## one Ni adatom on the Rh(111) surface biaxially compressed by 3%
transition-state theory on RPBE with PBEsol's prefactor results
remark: not checked against measurements; functionals disagree on its spin; only a scale, as the barrier is under 3 kT
jump rate per path along the easiest diffusion direction at 400 °C: 2.1e+11 s⁻¹

## one Co adatom on the Ru(0001) surface biaxially compressed by 1.5%
transition-state theory on r²SCAN+rVV10 results
remark: not checked against measurements; only a scale, as the barrier is under 3 kT
jump rate per path along the easiest diffusion direction at 400 °C: 1.5e+11 s⁻¹

## one Mo adatom on the Al(111) surface biaxially compressed by 1.5%
transition-state theory on PBEsol with r²SCAN+rVV10's prefactor results
remark: not checked against measurements; the search for paths was incomplete; a saddle lies slightly off the traced path; functionals disagree on its spin
jump rate per path along the easiest diffusion direction at 25 °C: 1.1e+11 s⁻¹

## a single Na adatom on W(100)
transition-state theory on RPBE with r²SCAN+rVV10's prefactor results
remark: the same calculation in r2SCAN+rVV10 missed its lab check on barriers; only a scale, as the barrier is under 3 kT
jump rate per path along the easiest diffusion direction at 400 °C: 1.8e+11 s⁻¹

## single adatom of Co on Cu(111) with one quarter of its top-layer sites taken by Pd
transition-state theory on r²SCAN+rVV10 results
remark: not checked against measurements; the added element's arrangement is assumed
jump rate per path along the easiest diffusion direction at 25 °C: 5.4e+09 s⁻¹
jump rate per path along the easiest diffusion direction at 100 °C: 1.7e+10 s⁻¹
jump rate per path along the easiest diffusion direction at 250 °C: 6.2e+10 s⁻¹